a parallel bilayer of MgCl2 on H-MoTe2 in AbA CaB stacking, sites lettered from the bottom, anions in capitals, strained to a common lattice | optB86b-vdW (remark: not checked against measurements; sensitive to the choice of valence shells) | stacking energy referenced to AbA BcA 7.66 meV per unit cell | d_int (distance between the layers' facing atomic planes) 3.461 Å
S atom at the Σ3 twist boundary on the (110) plane of bcc Mo, one solute per 0.84 nm² of boundary area | RPBE (remark: only its sign in r2SCAN was checked against measurements) | free-surface minus interface segregation energy per solute atom (Rice-Wang, negative = embrittling), with the most stable site on either fracture surface -3.77 eV
gaseous TeOCl, name: chlorooxotellurium | ωB97M-V//ωB97X-D3(BJ) (remark: a ground state's spin is unsure) | energy of the relaxed anion relative to the anion at the neutral geometry -0.20 eV
low-density non-crystalline InGaZnO4 (mass density 4.75 g/cm³), Ga atom (bonded to 4 O; 3.87 Å from the defect) at interstitial H (charge -1; as a hydroxyl; nearest metals Zn at 2.3 Å, Ga at 2.3 Å, In at 2.6 Å, In at 2.8 Å and In at 2.8 Å) | r2SCAN (remark: such values missed their lab check; a learned potential made the glass; it may ionize in a larger cell; metals trap two of the electrons, and in HSE06 such forms are almost never as stable as charge +1; includes a lasting rearrangement of the glass) | C_Q(⁷¹Ga) 22.4 MHz | quadrupolar asymmetry parameter ηQ 0.68
LaRu2Ge2 in I4/mmm, No. 139, r2SCAN-relaxed structure | r2SCAN with spin–orbit coupling + Boltzmann transport with a constant relaxation time (remark: the same calculation in r2SCAN missed its lab check on Hall coefficients for a constant mean free path; so anisotropic that a polycrystal's value can lie far from the mean) | normal Hall coefficient at 295 K (low field along a, negative for n-type conduction) 3.95 ×10⁻¹⁰ m³/C | low-field ordinary Hall coefficient RH at 295 K for B ∥ c 3.90 ×10⁻¹⁰ m³/C | directional mean of the ordinary Hall coefficient for ωcτ ≪ 1 at 295 K (RH < 0 for electrons) 3.93 ×10⁻¹⁰ m³/C
aqueous half-reaction [Sn(OH)4(H2O)2] + 2 H⁺ + 2 e⁻ ⇌ [Sn(OH)2(H2O)] + 3 H2O | r2SCAN-D4/SMD//B3LYP-D4 with 12 explicit outer waters (remark: the method's mean absolute error on like measurements is 0.30 V) | E° vs SHE 0.00 V
TiB2 in P6/mmm, No. 191, Ag in solid solution, rich conditions defined by equilibrium with the elemental solids or by vacancy formation energies falling to zero, other intermetallic or compound phases disregarded | RPBE on r2SCAN geometries (remark: the same calculation in r2SCAN missed its lab check; may not be converged with the cell's size; this route is in doubt) | equilibrium activation energy for diffusion by the Ti vacancy mechanism, relative to its most stable site (Ti-rich limit) 10.64 eV | Q (V_Ti mechanism, equilibrium, B-rich, from the most stable site) 6.65 eV
Ba2MgIr4Ge4 in Cmcm, No. 63, structure optimized with r2SCAN, axes chosen so that c > a > b | LAK + Boltzmann transport with a constant mean free path (remark: the same calculation in r2SCAN missed its lab check; so anisotropic that a polycrystal's value can lie far from the mean) | nH(295 K) from the magnitude of the mean Hall coefficient 0.751 ×10²² cm⁻³ | μH/λ at 295 K (mean free path λ in nm) 2.45 cm²/(V s)
ordered Hf0.5Zr0.5O2 in Pc, No. 7, Cu-for-Hf substitution (CuHf), polar orthorhombic phase, Hf and Zr in alternate (001) planes, charge +1, spin 2, about C1 symmetry, nucleus: Zr with 7 O at 2.04 to 2.30 Å, 3.62 Å from the atom with the most spin | HSE06 (remark: hardly checked against measurements for such a metal; this charge is never the stable one; a lower, rearranged state exists; the isotropic part is numerically unsure by about 3 MHz; the isotropic part lacks core polarization) | a_iso(⁹¹Zr) -3.07 MHz
aqueous cleavage of the B-N bond of B(OH)2-NHBH2 (a cluster model of boron nitride) by water (helped by H3PO4), 1 M etchant, 3 more waters treated explicitly, associative channel | ωB97M-V/SMD//B3LYP-D4 (remark: this method missed its lab check) | Δ‡G at 25 °C (greatest increase from the reactants or any preceding local minimum) 85.2 kJ/mol | log10 of the per-bond transition state theory rate in s⁻¹ at 25 °C in 1 M etchant -2.1 | base-10 logarithm of the second-order rate constant per bond in L/(mol·s) from the Eyring equation at 25 °C and infinite dilution -2.1
Cu(111) with In in a quarter of its top layer | r2SCAN+rVV10 (remark: the added element's arrangement is assumed) | electron work function 4.47 eV
(0001) surface of α-Al2O3 with 10.2 HBr per nm² adsorbed on the clean surface, surface unit cell of 1.37 nm² | r2SCAN+rVV10 (remark: a rebuilt layer, which a real surface needn't reach) | E_HOMO of the slab's top half (vs. vacuum level) -7.38 eV | lowest unoccupied state in the upper half of the slab, referenced to the vacuum level -3.01 eV
amorphous Ga-Zn oxide (Ga:Zn = 1:5), O atom (bonded to 4 Zn; 3.84 Å from the defect) at an O vacancy (charge +2; the missing O was bonded to 4 Zn; nearest metals Zn at 2.3 Å, Zn at 2.7 Å, Zn at 2.8 Å, Zn at 3.4 Å and Zn at 3.7 Å) | r2SCAN (remark: not checked against measurements; a learned potential made the glass; without the cell's charged background, about 0.2 eV higher per unit of positive charge; with the core hole its sign may differ) | initial-state O 1s binding energy relative to the average for oxygen in the defect-free film 0.18 eV | initial-state O 1s core-level binding energy shift relative to the same atom in the defect-free structure -0.29 eV
stepped Si(001)-2x1:H surface, SB steps, rebonded edge structure, reaction Cl(g) + H* → HCl(g) (abstraction by a radical) at a surface Si atom that is rebonded to a step, surface cell area 4.73 nm² | HSE06-D3(BJ)//r2SCAN+rVV10 (remark: r2SCAN+rVV10 missed its lab check on barriers; no saddle was found; the barrier from the intact adsorbed state is unknown; the path is probably at a poor site) | overall energy barrier including desorption (largest rise from any state to a later one) 0.26 eV
the reaction CH3CNHCH2* → CH3CNHCH* + H* on Ir(111) | harmonic transition-state theory on optB88-vdW//rev-vdW-DF2 (remark: the same calculation in rev-vdW-DF2 missed its lab check on barriers) | lg(k_fwd/s⁻¹) at 200 °C 7.6 | lg(k_fwd/s⁻¹) at 300 °C 8.5 | lg(k_fwd/s⁻¹) at 400 °C 9.1 | log10 of the backward rate constant in site⁻¹ s⁻¹ at 300 °C and unit coverages 6.4
the aqueous cleavage of the Si-C bond of Si(OH)3-CH2SiH3 (a cluster model of SiC or SiCO) by acid hydrolysis with H3O⁺, 4 further explicit waters, etchant at 1 mol/L, direct path with no adduct | LC-ωPBE-D3(BJ)/SMD//B3LYP-D4 (remark: this method missed its lab check; probably too high, as the hydronium must stay beside the bond) | reactant-complex free energy at 25 °C, referenced to the free reactants 25.0 kJ/mol | Gibbs energy at 25 °C of the hydrogen-transfer transition state TS1 with respect to the infinitely separated reactants 162.3 kJ/mol | ΔG (separated reactants → intermediate, bond uncleaved, T = 25 °C) 136.3 kJ/mol | Gibbs energy of the second transition state relative to the separated reactants (Si-O forms, Si-C breaks and H transfer, 25 °C) 155.0 kJ/mol | ΔGPC relative to isolated reactants (T = 25 °C) -46.8 kJ/mol
freestanding (101)-oriented tetragonal Hf0.5Zr0.5O2 (P42/nmc) thin film with a thickness of 6 cation layers, indexed on a 3.6 × 3.6 × 5.2 Å cell, Hf and Zr in alternate planes, bare, doped with 1 Sr for Hf and 1 O vacancy per 45 Å² cell, dopants in the middle layers | r2SCAN+rVV10 (remark: not checked against measurements; the doped film is only metastable) | average effective coordination number of Sr 6.9 | mean Sr–ligand bond length 2.390 Å | mean net atomic charge of Sr from Bader analysis 1.58 e | shortest Sr–V_O distance 2.36 Å | change in bond vectors far from the dopant atoms (mean) 0.16 Å
elementary step WO2Cl* + * → WO2* + Cl* on tetragonal WSi2(112) with Si termination | harmonic transition-state theory on optB88-vdW//rev-vdW-DF2 (remark: the same calculation in rev-vdW-DF2 missed its lab check on barriers; the surface itself rearranges; the saddle has no imaginary mode on a rigid slab) | log10 of the backward rate constant in site⁻¹ s⁻¹ at 300 °C and unit coverages 8.9
otherwise uncovered silicon (001) surface with 2×1 periodicity, reaction SiHCl* → Si* + HCl(g) (elimination from an adsorbed fragment; the group's Cl leaves with one of its own H atoms) bridging the two atoms of one dimer (Si and Si), surface cell area 2.36 nm² | HSE06-D3(BJ)//r2SCAN+rVV10 (remark: not checked against measurements; its electronic state is in doubt; the path was followed in a higher electronic state; the products lie above the transition state; the saddle covers only part of the step) | barrier height 0.91 eV
amorphous SiO2 with a surface OH density of 4.1 nm⁻², etch step (*O)Si(OH)3 + H2O(g) + H2O(g) → *OH + H2O(g) + Si(OH)4(g) (H2O breaking the last Si-O back bond, with a second H2O as the proton's relay; once the site has reacted with 2 H2O), scission of the 1.63 Å bond at the Si with starting Si-O bonds of 1.61, 1.61, 1.63 and 1.65 Å, in-plane cell area 1.45 nm² | r2SCAN+rVV10 (remark: one patch of a glass that a learned potential made; one site of one small amorphous model; the surface is metastable, as it has a lower form) | highest occupied eigenvalue of the reacted slab, referenced to the vacuum level, with no gas-phase products present -7.95 eV | slab LUMO energy vs. vacuum after reaction, with any gas-phase product removed -1.51 eV | Δμ⊥ per cell (outward positive, post-step minus pre-step surface, any gas product gone) 0.19 e Å
amorphous In-Ga-Zn oxide (In:Ga:Zn = 5:1:6), Zn atom (bonded to 4 O; 2.88 Å from the defect) at an O vacancy holding one H (charge -1; as H on metal; the missing O was bonded to 1 In, 1 Ga and 1 Zn; nearest metals Ga at 1.6 Å, In at 2.2 Å, Zn at 2.9 Å, In at 3.3 Å and In at 3.5 Å) | r2SCAN (remark: not checked against measurements; a learned potential made the glass; it may ionize in a larger cell; metals trap two of the electrons, and in HSE06 such forms are almost never as stable as charge +1; without the cell's charged background, about 0.2 eV higher per unit of positive charge; with the core hole its sign may differ) | initial-state Zn 1s binding energy relative to the average for zinc in the defect-free film 0.07 eV | initial-state Zn 1s core-level binding energy shift relative to the same atom in the defect-free structure -0.08 eV
the aqueous cleavage of the Si-Ge bond of SiH2(GeH3)-GeH3 (a cluster model of SiGe) by HCl, 3 further explicit waters, etchant at 1 mol/L, its parts already together, direct path with no adduct | LC-ωPBE-D3(BJ)/SMD//B3LYP-D4 (remark: this method missed its lab check; no saddle was found, so a constrained structure stands in for it) | Gibbs free energy of the first transition state (Si-Cl bond formation and Si-Ge bond cleavage) relative to the separated reactants at 25 °C 123.1 kJ/mol
process PtCl2(g) + e⁻ → PtCl(g) + Cl⁺(g) + 2e⁻ | PBE0-D3(BJ)//ωB97X-D3(BJ) (remark: not checked against measurements) | minimum energy thermochemically required for the reaction at 0 K 16.62 eV
amorphous In-Ga-Zn-O (In:Ga:Zn = 3:1:1), In atom (neighbours O at 2.09, 2.10, 2.19, 2.22, 2.32 and 2.62 Å; nearest metal Zn at 2.98 Å; 3.04 Å from the defect) at interstitial H (charge +1; as a hydroxyl; nearest metals In at 2.6 Å, In at 2.6 Å, In at 3.0 Å, Ga at 3.2 Å and In at 3.8 Å) | HSE06 on r2SCAN geometries (remark: such values missed their lab check, which had only other elements; a learned potential made the glass) | nuclear quadrupole interaction constant C_Q(¹¹⁵In) 309 MHz | quadrupolar asymmetry parameter ηQ 0.57
gas-phase reaction HfCp(NMe2)3 + HF → HfCpF(NMe2)2 + HNMe2 | transition-state theory on ωB97M-V//PBE0-D3(BJ) (remark: not checked against measurements; the reactants first form a complex; the barrier from the reactants' complex may be much higher) | decadic logarithm of the rate per molecule (s⁻¹) at T = 300 °C with 100 Pa of the co-reactant 6.2 | decadic logarithm of the rate per molecule (s⁻¹) at T = 400 °C with 100 Pa of the co-reactant 5.5
wurtzite AlN with Sc replacing Al at the 180° domain wall on (10-10), IDB*-type inversion domain wall (zigzag), defect in the 0 charge state, areal defect density 1/185 Å⁻² | r2SCAN on r2SCAN+rVV10 geometries (remark: not checked against measurements) | Eb to the domain wall (positive if attractive) 0.080 eV | energy difference between the two domains (absolute value) 0.000 eV
non-polar Pbcn phase of HfO2 with 3.12% of the cations replaced by Al and 3.12% by Ta, zero stress, one Hf30AlTaO64 special quasirandom structure (SQS) | r2SCAN+rVV10 | effective coordination of Al atoms 5.9 | average bond distance of Al to its bonded neighbors 1.957 Å | effective coordination of Hf atoms 5.8 | average bond distance of Hf to its bonded neighbors 2.079 Å | effective coordination of Ta atoms 5.8 | average bond distance of Ta to its bonded neighbors 1.985 Å
transition state for the gas-phase ligand-exchange reaction WOCl4 + Al(CH3)3 → WO(CH3)Cl3 + Al(CH3)2Cl, elementary reaction 1 of 2 in the spin-singlet route | ωB97X-D3(BJ) | magnitude of the imaginary wavenumber 54 cm-1 | overall charge on the first reactant's atoms by Hirshfeld (stockholder) partitioning 0.14 e
electron-impact ion-pair formation from gas-phase Bi(SiH3) giving Bi⁺ + SiH3⁻ | CCSD(T)//ωB97X-D3(BJ) (remark: not checked against measurements; an atom's spin-orbit lowering may be too small) | minimum energy thermochemically required for the reaction at 0 K 7.77 eV
bare hexagonal La2O3(0001), reaction La* + 3 CH3OH(g) → La vacancy holding 3 H + La(OCH3)3(g) at a top La atom (originally bonded to 6 O), 1.20 nm² cell | r2SCAN+rVV10 (remark: this method missed its lab check on which materials etch) | energy change of the overall reaction per etched atom 0.82 eV
2-atom Sb cluster on bare distorted cubic TaN(100), best structure from the search, no reaction with the substrate | PBEsol (remark: the same calculation in r2SCAN+rVV10 missed its lab check; a soft, vacancy-free slab, unlike the real crystal) | Eb/n relative to isolated adatoms (positive = attractive) 0.23 eV | detachment energy of one atom to an isolated adatom 0.47 eV | cluster binding energy per atom with respect to atoms in vacuum (> 0 if bound) 3.48 eV
zinc blende ZnSe in F-43m, No. 216, C-for-Se substitution (CSe) | DD-RSH-CAM | C–Zn nearest-neighbour bond length for charge 0 2.08 Å | carbon displacement from the lattice site in the 0 charge state 0.10 Å | C–Zn nearest-neighbour bond length for charge -1 2.01 Å | carbon displacement from the lattice site in the -1 charge state 0.11 Å | C–Zn nearest-neighbour bond length for charge -2 1.96 Å | carbon displacement from the lattice site in the -2 charge state 0.02 Å